With r2SCAN meta-GGA, we obtain for an O atom (bonded to 1 In and 2 Ga; 2.90 Å from the defect) at interstitial H (charge +1; as a hydroxyl; nearest metals In at 2.5 Å, In at 2.7 Å, In at 2.7 Å, Zn at 2.7 Å and Ga at 2.7 Å) in amorphous InGaZnO4 generated with a cooling rate of 3 K/ps (remark: not checked against measurements; a learned potential made the glass; without the cell's charged background, about 0.2 eV higher per unit of positive charge; with the core hole its sign may differ) an O 1s binding energy shift in the initial-state approximation, relative to the O mean in the pristine film of 0.57 eV and an O 1s binding energy shift in the initial-state approximation, relative to the same atom without the defect of 0.11 eV.